DFT results

formula, system, functional, remark, ¹¹B Fermi contact term A_iso [MHz], dipolar hyperfine coupling T of ¹¹B (A∥ = a_iso + 2T) [MHz], ¹¹B quadrupolar coupling constant CQ [MHz], site spin magnetisation (Voronoi-cell integration) [electrons]
zinc blende BN, "N-site O adjacent to N-site S, charge +1, spin 1/2, about Cs symmetry, nucleus: B with 3 N at 1.53 to 1.54 Å and 1 S at 1.79 Å, 2.95 Å from the atom with the most spin, mean of 2 alike", PBEsol on HSE06 geometries, this charge is never the stable one, 4.07, 1.52, 0.88, 0.018